Computed values

GGA-PBEsol gives hexagonal Mn4SnSb3 (space group P-6m2) (parallel spin alignment) an a-axis length of 3.994 Å, a cell length c of 10.84 Å, a density of 7.803 g/cm^3 and a mean nearest-neighbour distance of 2.666 Å. r²SCAN gives tetragonal SrZn4Ge3 (space group P4/mmm) an a-axis length of 4.416 Å, a cell length c of 7.894 Å, a density of 6.116 g/cm^3 and a mean nearest-neighbour distance of 2.657 Å. In experiments on SNF (P-421c) at ambient pressure, a = 9.193, c = 4.299 Å (single crystal, X-ray diffraction). In experiments on SNF (tetragonal, P-421c) at ambient pressure, the density is 2.326 g/cm³ (293 K). r²SCAN+D3(BJ) predicts that tetragonal SNF (space group P-421c) (at a pressure of 3 GPa) has an a-axis length of 8.767 Å, a cell length c of 3.927 Å, a density of 2.864 g/cm^3, a mean nearest-neighbour distance of 1.573 Å, a shortest N–X distance (X in the first shell) of 1.539 Å and a longest N bond length in the first coordination shell of 1.641 Å. r²SCAN gives IrCuZnGa (space group I-4m2) (+2.4% biaxial strain in the (001) plane) an a-axis length of 3.913 Å, a cell length c of 7.037 Å, a density of 12.05 g/cm^3, a mean nearest-neighbour distance of 2.631 Å, a shortest Zn–X distance (X in the first shell) of 2.631 Å and a longest Zn bond length in the first coordination shell of 2.767 Å.